compound & case & theory & remark & result \\
\hline
amorphous In-Ga-Zn oxide (In:Ga:Zn = 2:1:2) & In atom (bonded to 6 O; 3.27 Å from the defect) at interstitial H (charge -1; as H on metal; nearest metals Zn at 1.6 Å, Ga at 1.8 Å, In at 2.8 Å, In at 3.1 Å and In at 3.3 Å) & HSE06 on r2SCAN geometries & such values missed their lab check, which had only other elements; a learned potential made the glass; usually not the lowest form at this charge; the sign means little, as η is near 1 & nuclear quadrupole interaction constant C_Q(¹¹⁵In) -154 MHz \\
amorphous multicomponent oxide with In, Ga and Zn cations in a mole ratio of 4:2:3 & In atom (with a share of the trapped electrons; neighbours O at 2.11, 2.12, 2.17 and 2.20 Å; nearest metal Zn at 2.60 Å; 2.17 Å from the defect) at an O vacancy with one H 3.7 Å away (charge -1; as H on metal; the missing O was bonded to 1 In, 1 Ga and 2 Zn; the metals nearest to the vacant site are Zn at 1.6 Å, In at 2.0 Å, In at 2.2 Å, Zn at 2.3 Å and Ga at 3.0 Å) & HSE06 on r2SCAN geometries & such values missed their lab check, which had only other elements; a learned potential made the glass; it may ionize in a larger cell; metals trap two of the electrons, and in HSE06 such forms are almost never as stable as charge +1 & nuclear quadrupole interaction constant C_Q(¹¹⁵In) -195 MHz; electric-field-gradient (EFG) asymmetry η 0.27 \\
amorphous In-Ga oxide (In:Ga = 2:1) & In atom (bonded to 5 O and 1 H; to 6 O without the defect; 2.07 Å from the defect) at an O vacancy holding one H (charge -1; as H on metal; the missing O was bonded to 4 In; nearest metals In at 2.1 Å, In at 2.2 Å, In at 2.3 Å, In at 2.4 Å and Ga at 2.7 Å) & r2SCAN & such values missed their lab check, which had only other elements; a learned potential made the glass; it may ionize in a larger cell; metals trap two of the electrons, and in HSE06 such forms are almost never as stable as charge +1; the sign means little, as η is near 1 & nuclear quadrupole interaction constant C_Q(¹¹⁵In) 255 MHz; electric-field-gradient (EFG) asymmetry η 0.91 \\
amorphous multicomponent oxide with In, Ga and Zn cations in a mole ratio of 3:2:1 & In atom (bonded to 6 O; 2.58 Å from the defect) at interstitial H (charge +1; as a hydroxyl; nearest metals In at 2.6 Å, In at 2.6 Å, Ga at 2.6 Å, Ga at 2.7 Å and In at 3.0 Å) & r2SCAN & such values missed their lab check, which had only other elements; a learned potential made the glass & nuclear quadrupole interaction constant C_Q(¹¹⁵In) -211 MHz; electric-field-gradient (EFG) asymmetry η 0.11 \\
amorphous multicomponent oxide with In, Ga and Zn cations in a mole ratio of 3:1:1 & In atom (bonded to 5 O at 2.06 to 2.28 Å), melt-quench model no. 6, without defects & r2SCAN with semicore states & such values missed their lab check, which had only other elements; a learned potential made the glass & nuclear quadrupole interaction constant C_Q(¹¹⁵In) -328 MHz \\
amorphous In-Ga oxide (In:Ga = 1:1) & In atom (with a share of the trapped electrons; neighbours O at 2.09, 2.11, 2.40 and 2.40 Å; nearest metal In at 2.80 Å; 2.63 Å from the defect) at interstitial H (charge -1; as a hydroxyl; nearest metals In at 2.5 Å, In at 2.5 Å, In at 2.6 Å, In at 2.8 Å and Ga at 3.0 Å) & r2SCAN & such values missed their lab check, which had only other elements; a learned potential made the glass; metals trap two of the electrons, and in HSE06 such forms are almost never as stable as charge +1; includes a lasting rearrangement of the glass & nuclear quadrupole interaction constant C_Q(¹¹⁵In) 358 MHz; electric-field-gradient (EFG) asymmetry η 0.81 \\
amorphous multicomponent oxide with In, Ga and Zn cations in a mole ratio of 2:1:3 & In atom (bonded to 5 O; 3.57 Å from the defect) at an O vacancy with one H 2.2 Å away (charge -1; as H on metal; the missing O was bonded to 1 Ga and 2 Zn; the metals nearest to the vacant site are In at 1.6 Å, In at 1.8 Å, Ga at 2.5 Å, Zn at 2.6 Å and Zn at 3.2 Å) & LAK on r2SCAN geometries & such values missed their lab check, which had only other elements; a learned potential made the glass; the structure isn't a minimum in HSE06; metals trap two of the electrons, and in HSE06 such forms are almost never as stable as charge +1; includes a lasting rearrangement of the glass & nuclear quadrupole interaction constant C_Q(¹¹⁵In) -261 MHz \\
amorphous In-Zn oxide (In:Zn = 2:1) & In atom (bonded to 5 O; to 6 O without the defect; 2.44 Å from the defect) at an O vacancy holding one H (charge +1; as H on metal; the missing O was bonded to 4 In; nearest metals In at 1.9 Å, In at 2.1 Å, In at 2.4 Å, In at 2.6 Å and In at 3.3 Å) & LAK on r2SCAN geometries & such values missed their lab check, which had only other elements; a learned potential made the glass & nuclear quadrupole interaction constant C_Q(¹¹⁵In) 257 MHz \\
amorphous multicomponent oxide with In, Ga and Zn cations in a mole ratio of 2:3:1 & In atom (bonded to 4 O; 3.41 Å from the defect) at an O vacancy with one H 2.5 Å away (charge -1; as H on metal; the missing O was bonded to 2 In, 1 Ga and 1 Zn; the metals nearest to the vacant site are In at 1.6 Å, Ga at 1.7 Å, Zn at 2.3 Å, In at 2.6 Å and In at 3.5 Å) & LAK on r2SCAN geometries & such values missed their lab check, which had only other elements; a learned potential made the glass; metals trap two of the electrons, and in HSE06 such forms are almost never as stable as charge +1; the sign means little, as η is near 1 & nuclear quadrupole interaction constant C_Q(¹¹⁵In) 196 MHz \\
amorphous In-Ga-Zn oxide (In:Ga:Zn = 1:4:1) & In atom (neighbours O at 2.03, 2.15, 2.16, 2.18, 2.32 and 2.34 Å; nearest metal Ga at 2.97 Å; 2.87 Å from the defect) at interstitial H (charge +1; as a hydroxyl; nearest metals Ga at 2.2 Å, Zn at 2.4 Å, Ga at 2.7 Å, In at 2.8 Å and In at 2.9 Å) & HSE06 on r2SCAN geometries & such values missed their lab check, which had only other elements; a learned potential made the glass & nuclear quadrupole interaction constant C_Q(¹¹⁵In) -236 MHz; electric-field-gradient (EFG) asymmetry η 0.29 \\
amorphous In-Zn oxide (In:Zn = 1:1) & In atom (bonded to 6 O at 2.14 to 2.26 Å), defect-free, quenched sample 5 & r2SCAN with semicore states & such values missed their lab check, which had only other elements; a learned potential made the glass & nuclear quadrupole interaction constant C_Q(¹¹⁵In) -86 MHz \\
amorphous In-Zn oxide (In:Zn = 5:1) & In atom (bonded to 6 O; 3.56 Å from the defect) at an O vacancy holding two H (charge +2; as one H on metal and a hydroxyl; the missing O was bonded to 3 In; nearest metals In at 2.0 Å, In at 2.1 Å, In at 2.3 Å, Zn at 3.4 Å and In at 3.6 Å) & HSE06 on r2SCAN geometries & such values missed their lab check, which had only other elements; a learned potential made the glass & nuclear quadrupole interaction constant C_Q(¹¹⁵In) -296 MHz \\
amorphous In-Ga oxide (In:Ga = 1:2) & In atom (bonded to 5 O and 1 H; to 6 O without the defect; 1.93 Å from the defect) at interstitial H (charge -1; as H on metal; nearest metals Ga at 1.7 Å, In at 1.9 Å, Ga at 3.0 Å, Ga at 3.3 Å and In at 3.3 Å) & HSE06 on r2SCAN geometries & such values missed their lab check, which had only other elements; a learned potential made the glass; usually not the lowest form at this charge & nuclear quadrupole interaction constant C_Q(¹¹⁵In) -241 MHz \\
amorphous In-Ga oxide (In:Ga = 1:5) & In atom (bonded to 5 O; 2.32 Å from the defect) at an O vacancy holding two H (charge +2; as one H on metal and a hydroxyl; the missing O was bonded to 1 In and 2 Ga; nearest metals Ga at 1.8 Å, Ga at 1.9 Å, In at 2.3 Å, Ga at 3.1 Å and Ga at 3.3 Å) & HSE06 on r2SCAN geometries & such values missed their lab check, which had only other elements; a learned potential made the glass & nuclear quadrupole interaction constant C_Q(¹¹⁵In) -121 MHz \\
amorphous In-Ga-O with In:Ga = 3:1 & In atom (bonded to 6 O at 2.08 to 2.45 Å), melt-quench model no. 7, without defects & r2SCAN with semicore states & such values missed their lab check, which had only other elements; a learned potential made the glass; the sign means little, as η is near 1 & nuclear quadrupole interaction constant C_Q(¹¹⁵In) 249 MHz \\
amorphous multicomponent oxide with In, Ga and Zn cations in a mole ratio of 4:1:1 & In atom (bonded to 4 O and 2 H; to 5 O without the defect; 1.93 Å from the defect) at an O vacancy holding two H (charge 0; as two H on metals; the missing O was bonded to 3 In; nearest metals In at 2.1 Å, In at 2.2 Å, In at 2.2 Å, In at 3.0 Å and In at 3.4 Å) & LAK on r2SCAN geometries & such values missed their lab check, which had only other elements; a learned potential made the glass & nuclear quadrupole interaction constant C_Q(¹¹⁵In) 287 MHz \\
amorphous In-Ga-Zn oxide (In:Ga:Zn = 5:1:6) & In atom (bonded to 6 O; 3.93 Å from the defect) at an O vacancy holding one H (charge -1; as H on metal; the missing O was bonded to 2 In and 2 Zn; nearest metals Zn at 2.0 Å, In at 2.0 Å, Zn at 2.2 Å, In at 2.4 Å and Zn at 3.1 Å) & LAK on r2SCAN geometries & such values missed their lab check, which had only other elements; a learned potential made the glass; it may ionize in a larger cell; metals trap two of the electrons, and in HSE06 such forms are almost never as stable as charge +1 & nuclear quadrupole interaction constant C_Q(¹¹⁵In) 246 MHz \\
amorphous In-Ga-Zn oxide (In:Ga:Zn = 10:1:1) & In atom (bonded to 5 O; 3.25 Å from the defect) at an O vacancy holding one H (charge -1; as H on metal; the missing O was bonded to 3 In and 1 Zn; nearest metals In at 2.1 Å, In at 2.1 Å, Zn at 2.2 Å, In at 2.6 Å and Zn at 3.7 Å) & HSE06 on r2SCAN geometries & such values missed their lab check, which had only other elements; a learned potential made the glass; it may ionize in a larger cell; metals trap two of the electrons, and in HSE06 such forms are almost never as stable as charge +1; the sign means little, as η is near 1 & nuclear quadrupole interaction constant C_Q(¹¹⁵In) 198 MHz \\
In$_2$O$_3$ in the amorphous state & In atom (bonded to 5 O; 3.52 Å from the defect) at an O vacancy holding one H (charge +1; as H on metal; the missing O was bonded to 4 In; nearest metals In at 2.3 Å, In at 2.4 Å, In at 2.5 Å, In at 2.6 Å and In at 3.5 Å) & r2SCAN & such values missed their lab check, which had only other elements; a learned potential made the glass & nuclear quadrupole interaction constant C_Q(¹¹⁵In) 246 MHz; electric-field-gradient (EFG) asymmetry η 0.08 \\
amorphous In-Zn-O with In:Zn = 1:5 & In atom (bonded to 5 O; 2.70 Å from the defect) at interstitial H (charge -1; as a hydroxyl; nearest metals Zn at 2.5 Å, Zn at 2.6 Å, Zn at 2.6 Å, Zn at 2.7 Å and In at 2.7 Å) & LAK on r2SCAN geometries & such values missed their lab check, which had only other elements; a learned potential made the glass; it may ionize in a larger cell; metals trap two of the electrons, and in HSE06 such forms are almost never as stable as charge +1; includes a lasting rearrangement of the glass; the sign means little, as η is near 1 & nuclear quadrupole interaction constant C_Q(¹¹⁵In) -304 MHz \\
amorphous In-Zn-O with In:Zn = 1:2 & In atom (neighbours O at 2.13, 2.15, 2.17, 2.19 and 2.46 Å; H at 1.84 Å; nearest metal In at 2.98 Å; 1.84 Å from the defect) at an O vacancy holding one H (charge +1; as H on metal; the missing O was bonded to 3 In and 2 Zn; nearest metals Zn at 1.9 Å, In at 2.1 Å, In at 2.5 Å, In at 2.7 Å and Zn at 2.7 Å) & HSE06 on r2SCAN geometries & such values missed their lab check, which had only other elements; a learned potential made the glass & nuclear quadrupole interaction constant C_Q(¹¹⁵In) 210 MHz; electric-field-gradient (EFG) asymmetry η 0.30 \\
amorphous multicomponent oxide with In, Ga and Zn cations in a mole ratio of 1:3:6 & In atom (bonded to 5 O and 1 H; to 6 O without the defect; 1.95 Å from the defect) at an O vacancy holding two H (charge 0; as two H on metals; the missing O was bonded to 3 In and 1 Zn; nearest metals Zn at 2.3 Å, In at 2.3 Å, In at 2.4 Å, In at 2.5 Å and In at 3.0 Å) & LAK on r2SCAN geometries & such values missed their lab check, which had only other elements; a learned potential made the glass & nuclear quadrupole interaction constant C_Q(¹¹⁵In) 238 MHz \\
amorphous multicomponent oxide with In, Ga and Zn cations in a mole ratio of 3:1:2 & In atom (bonded to 6 O; 3.81 Å from the defect) at an O vacancy holding one H (charge -1; as H on metal; the missing O was bonded to 1 In and 2 Zn; nearest metals Zn at 1.8 Å, Zn at 2.0 Å, In at 2.1 Å, In at 3.3 Å and Ga at 3.4 Å) & r2SCAN & such values missed their lab check, which had only other elements; a learned potential made the glass; it may ionize in a larger cell; metals trap two of the electrons, and in HSE06 such forms are almost never as stable as charge +1 & nuclear quadrupole interaction constant C_Q(¹¹⁵In) 320 MHz; electric-field-gradient (EFG) asymmetry η 0.41 \\